First-principles data

r²SCAN shifted to the HSE06 gap predicts that SrCu2S2 (I4/mmm, No. 139) has a refractive index for 589 nm light polarised normal to the c axis of 3.01 and a refractive index along the c axis at 589 nm of 3.08.

r²SCAN+U shifted to the HSE06 gap gives CsMnCl3·2H2O (Pcca, No. 54) a RI at 589 nm (along a) of 1.70, a n_b(589 nm) of 1.63 and a refractive index along the c axis at 589 nm of 1.66.